At the r²SCAN level, Y4Se3 (Pm-3m) shows a formation energy per atom of -1.65 eV/atom.
At the r2SCAN+rVV10 level, tetragonal Mn5Co4S8Cl2 (P-4m2) shows a formation energy per atom of -0.88 eV/atom.
At the r2SCAN+rVV10 level, monoclinic TlB3O5 (C2/c) shows a formation energy per atom of -2.37 eV/atom.
According to r²SCAN, hexagonal Al3PdNi2Sc3 (P-62m) has a formation energy per atom of -0.69 eV/atom.
At the r2SCAN+rVV10 level, Cs2PdI5Br (I4mm) shows a formation energy per atom of -0.98 eV/atom.
At the r²SCAN level, GdInCl6 (R-3) shows a formation energy per atom of -1.95 eV/atom.
At the GGA-PBE level, SrNi2Si (Pmmn) shows a formation energy per atom of -0.51 eV/atom.
According to HSE06+D3, PtBrCl (P21) has a formation energy per atom of -0.40 eV/atom.
According to r²SCAN, rhombohedral CoFe3YLu (R3m) has a formation energy per atom of -0.10 eV/atom.
At the r²SCAN level, Mn2Ni4SnGe (R-3m) shows a formation energy per atom of -0.26 eV/atom.
At the r²SCAN level, tetragonal CuMn6Rb2P5 (I4mm) shows a formation energy per atom of -0.55 eV/atom.
According to r2SCAN+U, monoclinic V4KO10 (C2/m) has a formation energy per atom of -2.38 eV/atom.